Within harmonic transition-state theory on optB88-vdW//rev-vdW-DF2, CH3CH2OH* → CH2CH2OH* + H* on ethylbenzene-precovered Ru(0001) (1.3 molecules/nm²) (1.59 nm² cell, PhEt: ethylbenzene) (remark: the same calculation in rev-vdW-DF2 missed its lab check on clean surfaces' barriers; any barrier to entering the layer is left out) is found to have a log10 of the reactive uptake coefficient at 300 °C, excluding site blocking by the layer of -4.8. gaseous HfF2(OH)2 (name: difluorodihydroxohafnium) was studied in CCSD(T)//ωB97X-D3(BJ) (remark: not checked against measurements; the ion is at best metastable), where its VDE of the anion equals 1.61 eV.